Simulation summary

DFT (r2SCAN) gives Ba3Hf2TiS9 (P63/mmc) a net magnetic moment μ of 0.0 μ_B/atom.

DFT (r2SCAN) predicts that Sc9Re12Ru8N6 (P312) has a net magnetic moment μ of 0.0 μ_B/atom.